Simulation summary

- Na4CuAgCl6 in Cmmm, No. 65: MACE-MPA-0 (machine-learned potential) (remark: doubtful: the cell and its end members may not have kept one structure) energy of mixing from Na2AgCl3 and Na2CuCl3 in the I4/mmm structure -1.572 meV/atom